Simulation summary

* LiGeAs (space group R3m, #160): HSE06+D3 magnetic moment 0.0 Bohr magnetons per atom
* Ti6C2O (space group P-31m, #162): DFT (r2SCAN) magnetic moment 0.0 Bohr magnetons per atom
* LaBeO(BO3) (space group P21/c): DFT (r2SCAN) magnetic moment 0.0 Bohr magnetons per atom
* K2H(NH2) (space group Cm, #8): HSE06+D3 magnetic moment 0.0 Bohr magnetons per atom
* SeSBr2 (space group Cc): r2SCAN+rVV10 magnetic moment 0.0 Bohr magnetons per atom
* ordered GaI0.5Br0.5 (space group P-1, #2): r2SCAN+D4 magnetic moment 0.0 Bohr magnetons per atom
* ZrNb6Zn (space group P4mm): DFT (r2SCAN) magnetic moment 0.0 Bohr magnetons per atom
* Ca3AsP (space group R-3, #148): r2SCAN+rVV10 magnetic moment 0.0 Bohr magnetons per atom
* KDyTi2O6 (space group Pmc21, #26): DFT (r2SCAN) (remark: 4f moments left out) magnetic moment 0.0 Bohr magnetons per atom
* GeO2 (space group I-4m2): r2SCAN+rVV10 magnetic moment 0.0 Bohr magnetons per atom
* Ta2ReS6 (space group Cm): rev-vdW-DF2 magnetic moment 0.0 Bohr magnetons per atom
* Pt5HgAs (space group P4/mmm, #123): DFT (r2SCAN) magnetic moment 0.0 Bohr magnetons per atom
* BaPbSn2 (space group P4/mmm, #123): DFT (r2SCAN) magnetic moment 0.0 Bohr magnetons per atom
* Na2TiTeO6 (space group R3): DFT (r2SCAN) magnetic moment 0.0 Bohr magnetons per atom
* Li3(N3)2Cl (space group C2/m, #12): r2SCAN+rVV10 magnetic moment 0.0 Bohr magnetons per atom
* Bi6WO12 (space group R-3, #148): DFT (r2SCAN) magnetic moment 0.0 Bohr magnetons per atom
* Na3LuF6 (space group Pc, #7): DFT (r2SCAN) magnetic moment 0.0 Bohr magnetons per atom
* quartz-type boron orthophosphate: DFT (r2SCAN) magnetic moment 0.0 Bohr magnetons per atom
* SrTa2Cl12 (space group I-42d): r2SCAN+rVV10 magnetic moment 0.0 Bohr magnetons per atom
* KCa3(CO3)2F3 (space group P321, #150): DFT (r2SCAN) magnetic moment 0.0 Bohr magnetons per atom
* KC2O3F3 (space group Pm, #6): DFT (r2SCAN) magnetic moment 0.0 Bohr magnetons per atom
* Li8ThO6 (space group R-3): DFT (r2SCAN) magnetic moment 0.0 Bohr magnetons per atom
* Zn2GeS4 (space group I-4, #82): DFT (r2SCAN) magnetic moment 0.0 Bohr magnetons per atom
* Y2NiCoO6 (space group R-3, #148): r2SCAN+U magnetic moment 0.3 Bohr magnetons per atom
* PtGe4S4 (space group I-4, #82): DFT (r2SCAN) magnetic moment 0.0 Bohr magnetons per atom
* AgAl5S8 (space group F-43m, #216): DFT (r2SCAN) magnetic moment 0.0 Bohr magnetons per atom
* Ti2Nb4ReBi (space group Pmmm, #47): DFT (r2SCAN) magnetic moment 0.0 Bohr magnetons per atom
* hcp MoH: DFT (r2SCAN) magnetic moment 0.0 Bohr magnetons per atom
* MgTa3H4 (space group C2/m, #12): DFT (r2SCAN) magnetic moment 0.0 Bohr magnetons per atom
* Ba3AsBr3 (space group P2/m, #10): r2SCAN+rVV10 magnetic moment 0.0 Bohr magnetons per atom
* thallium(I) metavanadate (space group R-3, #148): HSE06+D3 magnetic moment 0.0 Bohr magnetons per atom
* Rb2KGe3Cl9 (space group P-1): r2SCAN+rVV10 magnetic moment 0.0 Bohr magnetons per atom